Simulation summary

According to rev-vdW-DF2, CCHCH2CHC adsorbed on Ir(111) has a net Bader charge of the adsorbate of -0.60 e, a work function change upon adsorption at one adsorbate per 1.03 nm² of -0.88 eV and a highest adsorbate normal-mode frequency (harmonic approximation) of 3033 cm-1. At the rev-vdW-DF2 level, RuO3(OH) adsorbed on Ru(0001) (remark: some starts fell apart, so it may be short-lived) shows a net Bader charge of the adsorbate of -2.02 e, a work function change upon adsorption at one adsorbate per 1.02 nm² of -0.07 eV and a highest adsorbate normal-mode frequency (harmonic approximation) of 3488 cm-1. At the rev-vdW-DF2 level, N/Ti-terminated TiN(100) with adsorbed C2 shows a net Bader charge of the adsorbate of -1.10 e, a work function change upon adsorption at one adsorbate per 1.07 nm² of 1.13 eV and a highest adsorbate normal-mode frequency (harmonic approximation) of 1756 cm-1. At the r²SCAN+rVV10 level, EtI adsorbed on amorphous Al2O3 with 7.2 OH per nm² (molecularly adsorbed at 0.90 per nm²) (remark: one small patch, and a learned potential made the glass; the surface is metastable, as it has a lower form) shows a net Bader charge of the adsorbate of 0.03 e and a vacuum level shift ΔE_vac due to adsorption of -0.19 eV.